Calculated properties

Within DFT-PBEsol, Nb8NiRu3 (C2/m) (remark: doubtful: it relaxed to a cell whose proportions differ from the given one's by over 8%) is found to have a formation energy of -0.1 eV per atom.

Ga2NbTi (P4/mmm) was studied in DFT-r2SCAN, where its basal-plane ρλ equals 12.35 10⁻¹⁶ Ω m² and its out-of-plane (c-axis) ρλ product equals 10.93 10⁻¹⁶ Ω m².

Within DFT-r2SCAN, ordered MgS0.25Te0.75 (P3m1) is found to have a lowest zone-center optical phonon frequency (negative if imaginary) of 32.80 cm^-1.

CoCu3 (C2/m) was studied in DFT-PBEsol, where its unit-cell edge length a equals 4.309 Å, its unit-cell parameter b equals 2.486 Å, its lattice parameter c equals 8.389 Å, its crystal density equals 9.360 g/cm³, its ⟨d_NN⟩ equals 2.486 Å and its average distance between Cu and its 12 nearest neighbours equals 2.503 Å.

Within MACE-MPA-0 (machine-learned potential), Au2In8NiPd (I4/mmm) is found to have a bulk modulus B_0 of 61 GPa.

Within MACE-MPA-0 (machine-learned potential), AgHf2Pd (Fm-3m) is found to have a cell volume per atom of 19 Å³/atom.

Within PET-OMat-S (machine-learned potential), CaGePRu2 (I4mm) is found to have a formation energy of -0.7 eV per atom.

SiGe7 (R3) was studied in DFT-PBEsol, where its density of states within about 0.2 eV of the Fermi energy equals 0.237 states/eV per atom.